First-principles data

When tetragonal Ca₂GeN₂ (P4₂/mbc) is calculated with r2SCAN meta-GGA, the net magnetic moment is 0.00 μB per atom.
When orthorhombic GeAsSe (P222₁) is calculated with r2SCAN+rVV10, the net magnetic moment is 0.00 μB per atom.
We ran r2SCAN meta-GGA on hexagonal NiWP₂ (P6₃/mmc) and found that its net magnetic moment is 0.00 μB per atom.
When Sm2O2Se (P-3m1) is calculated with r2SCAN+rVV10 (remark: 4f moments left out), the net magnetic moment is 0.00 μB per atom.